First-principles data

Formula  Symmetry  Case  Functional  Remark  Result
TaPtBaO₆ (112̄2)  P312, no. 149  outermost layer O, subsurface 2 O  DFT (r2SCAN)  -  Pt magnetic moment (topmost sites, within atomic spheres) 0.81 μ_B
Zn3MnSe4  I-42m  (110) surface, ending in Zn2Se2 over ZnMnSe2, from the bulk band edges  hybrid DFT (HSE06)  -  EA 3.84 eV
delafossite ScCuO₂  R3̄m, no. 166  Zr dopant on a Sc site (Zr_Sc)  r2SCAN with HSE06 band edges  further charges may be stable  emission linewidth at 300 K for hole capture by the -1 charge state 0.48 eV
Ga₂CaAs₂ (101̄4)  R3̄m, no. 166  outermost layer Ga, subsurface CaAs₂, from the bulk band edges  hybrid DFT (HSE06)  -  EA 2.80 eV
ZnMg₃O₄  Cm, no. 8  N dopant on an O site (N_O), Wyckoff site 2a, x = 0.3, y = 0, z = 0.3  r2SCAN with HSE06 band edges  -  number of unpaired electrons (q = +2) 1; number of unpaired electrons (q = +1) 2; number of unpaired electrons (q = 0) 1; number of unpaired electrons (q = -1) 0.00
PtNa₂Se₂ (010)  Cmc2₁, no. 36  outermost layer Se, subsurface Na, from the bulk band edges  DFT (r2SCAN)  -  EA 3.18 eV
NiSO₄ (112)  Cmcm, no. 63  outermost layer O, subsurface O and O, from the bulk band edges  r2SCAN+U  -  ionisation energy 8.32 eV
Ca₄AsNSe (110)  I4mm, no. 107  outermost layer a half layer of Ca, subsurface Ca₂AsNSe  DFT (r2SCAN)  -  surface energy σ 0.77 J m-2
Ge4SeS3  P-1  (001) surface, ending in 2 Ge over SeS  r2SCAN+rVV10  -  calculated electronic band gap of the surface 1.24 eV
PtNb₂Se₇  C2/m, no. 12  -  r2SCAN+rVV10  -  heat of formation -0.74 eV/atom
Ag₃AsS₄ (010)  Pmn2₁, no. 31  outermost layer 2 S, subsurface 2 Ag  DFT (r2SCAN)  -  surface energy σ 0.18 J m-2
Nb₃AsTe₃ (101̄0)  P6₃/m, no. 176  outermost layer Te, subsurface Nb  DFT (r2SCAN)  -  electron work function 4.92 eV
double perovskite ReFeSr₂O₆ (001)  I4/m, no. 87  outermost layer FeReO₄, subsurface Sr₂O₂  DFT (r2SCAN)  -  electron work function 4.03 eV
ZrSr₆O₈ (210)  Fm3̄m, no. 225  outermost layer O, subsurface Sr₄O₂, from the bulk band edges  DFT (r2SCAN)  -  EA -0.15 eV
C₁₀Cl₈  P2₁/c, no. 14  C vacancy (V_C), at (0.34, 0.06, 0.3) on a 4e lattice site  r2SCAN+rVV10 with HSE06 band edges  -  number of unpaired electrons (q = -1) 1
Pr3RuI3  P21/m  (001) surface, ending in 2 I over Pr  r2SCAN+rVV10  -  surface energy σ 0.19 J m-2
K₂Pb₃C₃O₉F₂  P6₃/mmc, no. 194  -  r2SCAN+rVV10  -  layer thickness z_max − z_min from atomic coordinates 9.32 Å; layer strain upon isolation from the bulk -0.7 %; basal spacing of the crystal 11.50 Å; minimum interlayer atom–atom distance 2.99 Å
skutterudite IrP₃  -  C dopant on a P site (C_P), optimal growth conditions for forming the defect  r2SCAN with HSE06 band edges  -  charge-state 0 formation energy (EF at the VB maximum) 2.62 eV; charge-state -1 formation energy (EF at the VB maximum) 2.63 eV
LaTi0.125Ga0.875O3  Pnma  random alloy  r2SCAN+U  -  atomic volume 11.9 Å3/atom
Zn₂AuCa₅ (001)  I4/mcm, no. 140  outermost layer Au, subsurface 2 Ca  DFT (r2SCAN)  -  electron work function 3.32 eV
huntite-type NdGa₃B₄O₁₂  -  B vacancy (V_B), at (0.44, 0, 0.5) on a 9e lattice site  r2SCAN with HSE06 band edges  4f levels left out  triple donor level (2+/3+) above Ev 0.21 eV; triple donor level (2+/3+) below Ec 6.43 eV; double donor level (+/2+) above Ev 1.19 eV; double donor level (+/2+) below Ec 5.46 eV; donor level (0/+) above Ev 1.96 eV; donor level (0/+) below Ec 4.68 eV
Ti3VN4  Cmmm  (110) surface, ending in half a plane of Ti over 2 N  DFT (r2SCAN)  -  shift of the outer Ti atoms toward the vacuum, relative to the slab midplane -0.30 Å
α-TiNI  Pmmn  N vacancy, in equilibrium with the phases into which the crystal would decompose  r2SCAN+rVV10 with HSE06 band edges  further charges may be stable  midgap formation energy 1.75 eV
Ba5Nb4O15  P-3m1  (01-11) surface, ending in Ba over O, from the bulk band edges  DFT (r2SCAN)  -  ionisation energy 4.89 eV